Simulation summary

Compound & Space group & System & Theory & Remark & ⁴⁵Sc quadrupolar coupling constant CQ [MHz] \\
\hline
AlN & - & Ge on the Al site paired with Sc on the Al site, charge 0, spin 1/2, about C1 symmetry, nucleus: Sc with 4 N at 2.05 to 2.10 Å, part of the defect, 2.86 Å from the atom with the most spin & r2SCAN on HSE06 geometries & not checked against measurements; this charge is never the stable one & -12.3 \\
4H-SiC & P63mc & P on C's site next to Sc on Si's site, 4H polytype, charge +1, spin 1/2, on the quasi-cubic site of C and the quasi-cubic site of Si, about Cs symmetry, nucleus: Sc with 4 C at 2.07 to 2.37 Å and 1 P at 2.43 Å, part of the defect, 2.14 Å from the atom with the most spin & DD-PBE0 on HSE06 geometries & not checked against measurements & 15.3 \\
HfZrO4 & Pc & F on the O site paired with Sc on the Hf site, polar orthorhombic phase, Hf and Zr in alternate (001) planes, charge +1, spin 1/2, on the O site with 2 Hf and 1 Zr at a mean 2.11 Å, about C1 symmetry, nucleus: Sc with 6 O at 2.07 to 2.25 Å and 1 F at 2.15 Å, part of the defect, 2.25 Å from the atom with the most spin & DD-PBE0 on HSE06 geometries & not checked against measurements; a lower, rearranged state exists & 17.1 \\
wurtzite GaN & P63mc & Sc on Ga's site next to a vacancy of N, charge -1, spin 1, about Cs symmetry, nucleus: Sc with 3 N at 2.11 to 2.13 Å, part of the defect and with the most spin & DD-PBE0 on HSE06 geometries & not checked against measurements; the ground state is unsure; the sign means little, as η is near 1 & -10.0 \\
m-HfO2 & - & Lu on the Hf site paired with Sc on the Hf site, charge -1, spin 1/2, about C1 symmetry, nucleus: Sc with 7 O at 2.06 to 2.25 Å, part of the defect, 2.1 Å from the atom with the most spin & r2SCAN on HSE06 geometries & not checked against measurements; this charge is never the stable one; the sign means little, as η is near 1 & -6.01 \\